DFT results

Compound & System & Theory & Remark & Reaction threshold energy from thermochemistry at 0 K [eV] \\
\hline
dissociative attachment process e + WHF5 → H⁻ + WF5 in the gas phase & - & ωB97M-V//ωB97X-D3(BJ) & not checked against measurements & 1.15 \\
the gas-phase dissociative ionization e⁻ + SiMe(OH)3 → SiMe(OH)2 + OH⁺ + 2 e⁻ & - & CCSD(T)//ωB97X-D3(BJ) & not checked against measurements & 18.79 \\
O⁻ formation from gaseous RhOI by electron-induced ion-pair dissociation, leaving RhI⁺ & - & r2SCAN-D4//ωB97X-D3(BJ) & not checked against measurements; includes a large, rough spin-orbit shift; a ground state's spin is unsure & 10.88 \\
gas-phase dipolar dissociation e⁻ + Ti(CF3)Cl3 → TiCl3⁻ + CF3⁺ + e⁻ & - & B2GP-PLYP-D3(BJ)//ωB97X-D3(BJ) & not checked against measurements & 9.16 \\
dissociative electron ionisation of an isolated FeCl2(CO)4 molecule giving neutral FeCl(CO)4, Cl⁺ and 2 outgoing electrons & - & ωB97M-V//ωB97X-D3(BJ) & not checked against measurements; far from the other functionals; the double hybrid and the other functionals disagree & 15.75 \\
gas-phase ion-pair formation e⁻ + PH2(OiPr) → PH(OiPr)⁺ + H⁻ + e⁻ & - & PBE0-D3(BJ)//ωB97X-D3(BJ) & not checked against measurements & 10.22 \\
dipolar dissociation (DD) channel e⁻ + Si(NCO)4 → [NCO]⁻ + [Si(NCO)3]⁺ + e⁻ (gas phase) & - & r2SCAN-D4//ωB97X-D3(BJ) & not checked against measurements & 9.12 \\
gas-phase dissociative ionization e⁻ + Ir(iPr-amd)(CO) → Ir(CO) + iPr-amd⁺ (rearranged) + 2 e⁻ & iPr-amd: N,N'-diisopropylacetamidinato & r2SCAN-D4//ωB97X-D3(BJ) & not checked against measurements & 9.33 \\